DFT results

crystal; symmetry; system; measured; theory; remark; result
BNZr4; Imma, #74; -; -; r2SCAN; -; incompressibility 125 GPa
Ga2KS4Tl; C2/c, #15; -; -; r2SCAN+rVV10; -; "density 4.33 g cm⁻³; energy above the lowest-energy combination of other phases -3 meV atom⁻¹; E_coh 3.72 eV per atom"
Bi2Ge2S7; P1, #1; -; -; r2SCAN+rVV10; -; ΔHf -0.32 eV per atom
Be3N2; Pn-3m; -; Be3N2 (Ia-3): formation enthalpy -569 kJ/mol (298 K); r2SCAN; -; ΔHf -0.90 eV per atom
NaBaHfSbO6; P42/mmc; (001) surface; -; r2SCAN; may be polar; surface energy 1.36 J m-2
Hf2N4SrZr; R-3m, #166; (0001) surface; -; r2SCAN; -; surface energy 1.14 J m-2
Bi2OY4; I4/mmm, #139; -; -; r2SCAN+rVV10; -; incompressibility 75 GPa
AsSSbSeTe; P2_1/c, #14; -; -; HSE06+D3; -; ΔHf -0.14 eV per atom